First-principles data

AsPS4 (space group C2221) by HSE06+D3 → formation energy from the elements -0.2 eV/atom
Li4IrH3 (lithium iridium hydride) (space group R-3m, #166) by r2SCAN → formation energy from the elements -0.4 eV/atom
Na2Al4O7 (space group P-31m) by r2SCAN+rVV10 → formation energy from the elements -3.0 eV/atom
Mg2RuH2 (magnesium ruthenium hydride) (space group I4/mmm, #139) by r2SCAN → formation energy from the elements -0.3 eV/atom
intermetallic MgPtIn (space group F-43m, #216) by r2SCAN → formation energy from the elements -0.7 eV/atom
K1 P2 S6 Sb1 (space group P2_12_12_1, #19) by r2SCAN+rVV10 → formation energy from the elements -0.6 eV/atom
Ba1 Br1 Cl1 (space group F-43m, #216) by r2SCAN+rVV10 → formation energy from the elements -2.8 eV/atom
O4 P1 Tl3 (space group P6_3, #173) by r2SCAN+rVV10 → formation energy from the elements -1.7 eV/atom
CaBC (space group P-6m2) by PBEsol → formation energy from the elements -0.2 eV/atom
O6 Rb1 Sb3 Zn1 (space group P3, #143) by r2SCAN → formation energy from the elements -1.4 eV/atom
Ta2B (tantalum boride) (space group I4/mcm, #140) by r2SCAN → formation energy from the elements -0.6 eV/atom
RbH2IBr2 (space group Cm) by r2SCAN+rVV10 → formation energy from the elements -0.8 eV/atom
KAgCl2 (potassium silver chloride) (space group P4/mmm, #123) by r2SCAN+rVV10 → formation energy from the elements -1.4 eV/atom
Cl1 F3 Sn1 (space group I4mm, #107) by rev-vdW-DF2 → formation energy from the elements -2.1 eV/atom
F12 H1 Ir2 Na5 (space group C2, #5), spin-unpolarized by r2SCAN → formation energy from the elements -2.3 eV/atom
Ag3AuI4 (space group P-43m) by r2SCAN+rVV10 → formation energy from the elements -0.1 eV/atom
intermetallic SrCdBi2 (space group I4/mmm, #139) by PBE → formation energy from the elements -0.5 eV/atom
CaO (calcium oxide) (space group P6_3/mmc, #194) by r2SCAN → formation energy from the elements -3.2 eV/atom; vs observed: CaO (NaCl type, Fm-3m): formation enthalpy -635.5 kJ/mol
K2Ta3Br9 (potassium tantalum bromide) (space group C2/m, #12) by r2SCAN+rVV10 → formation energy from the elements -1.3 eV/atom
InSn2Cl5 (indium tin chloride) (space group Aea2, #41) by r2SCAN+rVV10 → formation energy from the elements -1.1 eV/atom
S2 Sb1 Tl1 (space group R3, #146) by r2SCAN → formation energy from the elements -0.4 eV/atom
Cd3I4BrCl (space group Pmmn) by r2SCAN+rVV10 → formation energy from the elements -0.8 eV/atom
CaGa2Br4 (space group Cmmm) by r2SCAN+D3 → formation energy from the elements -1.3 eV/atom
LiZnNb3O9 (lithium zinc niobium oxide) (space group Cc, #9) by r2SCAN → formation energy from the elements -2.7 eV/atom